compound; case; theory; remark; result
the gas-phase abstraction Hf(CH3O)4 + O → Hf(CH3O)3(HCHO) + OH; -; transition-state theory with Eckart tunneling on ωB97M-V//ωB97X-D3(BJ); "not checked against measurements; overstated, as the saddle lies below the reactants"; "log10 of the reaction efficiency k/k_coll at 100 °C in the high-pressure limit -0.8; log10 of the reaction efficiency k/k_coll at 200 °C in the high-pressure limit -1.0; log10 of the reaction efficiency k/k_coll at 300 °C in the high-pressure limit -1.1; log10 of the reaction efficiency k/k_coll at 400 °C in the high-pressure limit -1.2"
4H-silicon carbide; titanium–carbon defect pair (Ti_{Si}–C_{i}), 4H polytype, charge -1, Cs symmetry, local vibrational mode: the 2nd highest of 3, an asymmetric Si-C-Ti stretch; PBEsol at r2SCAN's lattice; may lie within the host's longitudinal optical band; ω_harm 976 cm^-1
undercoordinated Si atom with one dangling bond and one bond each to Ge, O and Si in the vicinity of the interface of SiO2 with strained Si0.5Ge0.5(001) lattice-matched to Si; 0.7 Å into the Si0.5Ge0.5 from interface 2, total charge 0, reaction: Si-H + HF → Si-F + H2; RPBE + transition-state theory with a kT/h prefactor; "one path at one site in one model; the products have a lower arrangement; not checked against measurements"; "log10 of the ZPE-corrected reverse rate constant in s⁻¹ at 125 °C -6.1; log10 of the ZPE-corrected reverse rate constant in s⁻¹ at 400 °C 1.9"
Si(100)-(2×1) with two F atoms per dimer, one at each end; "F atom (in C4F5; bonded to C; F-C 1.31 Å; one of 4 alike) of reacted hexafluorobutadiene (split into C4F5 (on Si) and F (on Si)), adsorbed at an areal density of 0.85/nm²"; HSE06 ΔSCF on r2SCAN+rVV10 geometries; "its lab check passed, but had no case like this; other products may be lower"; BE(F 1s) relative to E_vac of the surface prior to adsorption (single-line experimental calibration) 693.93 eV
solid Pd(C11H11N2)(acac) (C11H11N2 has SMILES Cc1cc(C)c(-c2ccccn2)[n-]1); molecular crystal, SG P21/c, 8 f.u./primitive cell; rev-vdW-DF2; "this method missed its lab check on differences between like compounds; this functional's sublimation energies depend on the pseudopotentials"; "vibrationless sublimation energy Δ_subE at 0 K 146.6 kJ/mol; subl. enthalpy (298 K, ΔE_static − 2RT approximation) 141.6 kJ/mol; E(unrelaxed isolated molecule) − E(crystal per molecule) 150.0 kJ/mol; energy of the gas-phase optimised molecule relative to the isolated molecule in its crystal conformation -3.4 kJ/mol"
dissociation of adsorbed CFO into adsorbed CO and F on Pt(111); -; harmonic transition-state theory on rev-vdW-DF2; this method missed its lab check on barriers; "log10 of the rate constant of the forward reaction in s⁻¹ at 200 °C 9.8; log10 of the rate constant of the forward reaction in s⁻¹ at 300 °C 10.3; log10 of the rate constant of the forward reaction in s⁻¹ at 400 °C 10.6; log₁₀(k_−1/s⁻¹), reverse step, per site with θ = 1 for each reacting adsorbate, T = 300 °C 8.5"
Al(acac)Cl2 adsorbed on Al-terminated Ni2Al3(10-11); acac: acetylacetonate; r2SCAN+rVV10//rev-vdW-DF2; the same calculation in rev-vdW-DF2 missed its lab check on binding energies; "adsorption free energy in the harmonic approximation at 200 °C and 10 Pa -1.56 eV; adsorption free energy in the harmonic approximation at 300 °C and 10 Pa -1.24 eV; adsorption free energy in the harmonic approximation at 400 °C and 10 Pa -0.93 eV"
bare Cu2O(111) surface; "surface O atom (bonded to 3 Cu, and to Si of the adsorbate; 0.1 Å above the adsorbate-free surface's top heavy atom) beside reacted SiCl4 (split into Cl3Si (on Cu and O) and Cl (on Cu)), adsorbed at an areal density of 0.81/nm²"; PBEsol ΔSCF on r2SCAN+rVV10 geometries; "its lab check passed, but had no case like this; another termination may be more stable; the surface is metastable, as it has a lower form; includes a rearrangement of the slab; other products may be lower"; "BE(O 1s) relative to E_vac of the surface prior to adsorption (single-line experimental calibration) 537.42 eV; O 1s core-level shift with respect to the substrate line 1.41 eV"